Simulation summary

Crystal  Space group  System  Method  Remark  Result
Au2Co3Ta2  #166  (0001) surface plane, 19.9 Å film  HISS  doubtful: the cells may be in different spin or electronic states, so their differences needn't come from the stated change  density of states within about 0.2 eV of the Fermi level 0.394 states/eV per atom
Ti3WRu4  R-3m  (11-20) surface, 6.5 Å film  DFT-PBEsol  -  work function 4.70 eV
O4SrTe  -  film, in (100) orientation,, about 8 Å thick, with S for the outermost O  DFT-PBEsol  -  work function 5.28 eV
Cu2LiSe4Ta  #111  -  hybrid DFT (HSE06)  -  mean electron effective mass 0.95 m_e
Nb3Rh  #123  neutral niobium-site vacancy (next to 8 Nb), 32-atom cell, Nb-rich  hybrid DFT (HSE06)  doubtful: it includes the strain energy of another functional's geometry  formation energy 2.64 eV
C5Ti2WZr2  #166  substitutional phosphorus impurity at the carbon site (next to 6 Ti), 1 in 20  DFT (r2SCAN)  -  density of states within about 0.4 eV of the Fermi level 0.242 states/eV per atom
N3YZn3  #194  -  PET-OMat-S+D3(BJ) (machine-learned potential)  -  shear modulus (Hill average) 83.15 GPa; Young's modulus (Hill average) 210.7 GPa; elastic constant C11 281.7 GPa; elastic constant C12 106.6 GPa; elastic constant C13 75.87 GPa; elastic constant C33 276.5 GPa
CoNbRu  #194  -  DFT (r2SCAN)  -  formation energy -0.18 eV/atom
L12 Ir3U  -  (111) surface plane, 4.6 Å film  r²SCAN+SOC  doubtful: it includes the strain energy of another functional's geometry  surface energy 2.22 J/m2
AsLaPd  #194  substitutional antimony impurity at the arsenic site, 1 in 8  DFT (r2SCAN)  -  lattice constant a 4.433 Å; lattice constant c 8.048 Å; mean distance from the doped site to its 3 nearest neighbours 2.651 Å; change in volume per atom 1.782 %
Ag3Bi3GaS8  #166  neutral oxygen at an interstitial site, 30-atom cell  r²SCAN+D3(BJ)-ATM  -  density of states within about 0.4 eV of the Fermi level 0.264 states/eV per atom
SSeSn  #10  freestanding sheet, 2 layers  PBEsol+D3(BJ)  -  electron affinity 5.26 eV